First-principles data

[optB88-vdW//rev-vdW-DF2] the reaction (CH3)3CNH2* → CH3C(CH2)(CH3)NH2* + H* on Ru(0001) precovered with 1.9 chd per nm², 1.59 nm² cell, chd: 1,3-cyclohexadiene (remark: the same calculation in rev-vdW-DF2 missed its lab check on clean surfaces' barriers; any barrier to entering the layer is left out): transition-state energy relative to the gas-phase reactant = -0.48 eV
[rev-vdW-DF2] loss of one H atom from adsorbed CH₃OH to the Mo(321) surface, leaving CH₃O* and H*, at a fluorine precoverage of 10.8 atoms per nm², simulation cell of 1.11 nm² in the surface plane (remark: this method missed its lab check on clean surfaces' barriers; any barrier to entering the layer is left out): transition-state energy relative to the gas-phase reactant = -0.07 eV